Calculated properties

formula & case & theory & remark & gain of s electrons in the atom's sphere (relative to the same atom without the defect) \\
\hline
a-InGaZnO$_4$ model prepared by cooling at 270 K/ps & In atom (with a share of the trapped electrons; neighbours O at 2.07, 2.09 and 2.26 Å; nearest metal Ga at 2.63 Å; 3.97 Å from the defect) at interstitial H (charge -1; as a hydroxyl; nearest metals Ga at 2.2 Å, Ga at 2.3 Å, Ga at 2.6 Å, Zn at 2.7 Å and Ga at 2.8 Å) & r2SCAN meta-GGA & a learned potential made the glass; metals trap two of the electrons, and in HSE06 such forms are almost never as stable as charge +1; includes a lasting rearrangement of the glass & 0.17 \\